Computed values

Calculations on a substitutional Tc impurity at the Hf site in baddeleyite-type HfO<sub>2</sub> (charge -1, spin 1, about C1 symmetry, nucleus: Hf with 7 O at 2.04 to 2.24 Å, 3.15 Å from the atom with the most spin) with HSE (remark: hardly checked against measurements for such a metal; the isotropic part lacks core polarization) yield a ¹⁷⁷Hf isotropic hyperfine parameter a_iso of 9.74 MHz and an axial part (A∥ − A_iso)/2 of the ¹⁷⁷Hf hyperfine tensor of -0.26 MHz.

Calculations on the reaction O-H* + Ge2H6 → O-GeH3* + GeH4 (first ligand exchange; GeH3 = germyl) on α-cristobalite SiO2(101) at a hydroxyl coverage of 4.9 nm⁻² (one OH per silanol Si) (simulation cell of area 1.63 nm²) with r²SCAN+rVV10 (remark: charges from the smooth valence density) yield a net Bader charge of the reacting O at the TS of -1.48 e and a net Bader charge of the reacting H at the TS of 0.62 e.